Computed values

rock-salt CrN (space group Fm-3m), Mg substituting for Cr, 1 in 16 by optB86b-vdW (remark: not the ground state) -> density of states within about 0.4 eV of the Fermi level 0.969 states/eV per atom, spin polarisation near the Fermi level 49.21 %, largest spin moment on one atom 1.975 μB
Mg2Al2S2Se3 (space group P-3m1), sheet, 2 layers by rVV10 -> cleavage energy 0.31 J/m²
Cs4BeP2 (space group R-3m, No. 166) by PBEsol -> volume 38.6 Å³ per atom
Ge4SSe3 (space group Pm, No. 6), chlorine-for-sulfur substitution (site 1 of 2), 1 in every 4 substituted by r²SCAN+rVV10 -> lattice constant a 9.047 Å, lattice constant b 3.747 Å, lattice constant c 11.78 Å, mean distance from the doped site to its 3 nearest neighbours 2.806 Å, change in volume per atom -0.315 %
SrMgAu5(1 0 0) surface (space group I-4m2, No. 119), 14.3 Å thick by PBEsol -> surface energy 1.04 J/m²
La4GeTe3 (space group Cmmm), As substituting for Ge, 1 in 4 by r²SCAN+SOC (remark: doubtful: it includes the strain energy of another functional's geometry) -> substitution energy -1.35 eV
MgCd4Se5 (space group I-4), (100) surface, 4.8 Å film by BEEF-vdW -> electron affinity 4.46 eV
In3Ga5N8 (space group Pm, No. 6), neutral native nitrogen interstitial, 32 atoms per supercell, pure elements as reference by r²SCAN+D3(BJ)-ATM (remark: doubtful: it includes the strain energy of another functional's geometry) -> defect formation energy 3.63 eV
Sr2CrN3 (space group P-1, No. 2), barium-for-strontium substitution (site 1 of 2), 1 in every 12 substituted by r²SCAN+rVV10 -> substitution energy 0.41 eV
Ti4AgC3 (space group P63/mmc) by AM05 -> density of states within about 0.4 eV of the Fermi level 0.459 states/eV per atom
Y6As2Sb3Bi (space group P-1, No. 2), neutral yttrium monovacancy (next to 2 As, 1 Bi and 3 Sb), 36-atom supercell by LDA -> density of states within about 0.4 eV of the Fermi level 0.310 states/eV per atom
GaAl2Te3 (space group C2/m, No. 12), cadmium-for-aluminum substitution (next to 1 Al and 3 Te), 1 in every 12 substituted by rev-vdW-DF2 (remark: doubtful: it includes the strain energy of another functional's geometry) -> substitution energy 0.80 eV